Q: What does HSE06 on r2SCAN geometries give for an O atom (bonded to 2 In and 1 Zn; 3.95 Å from the defect) at interstitial H (charge -1; as a hydroxyl; nearest metals In at 2.4 Å, In at 2.5 Å, Zn at 2.6 Å, Zn at 2.8 Å and Ga at 3.1 Å) in reduced-density amorphous InGaZnO4 (ρ = 5.24 g cm⁻³) (remark: such values missed their lab check; a learned potential made the glass; metals trap two of the electrons, and in HSE06 such forms are almost never as stable as charge +1; includes a lasting rearrangement of the glass)?
A: The C_Q(¹⁷O) is 6.16 MHz.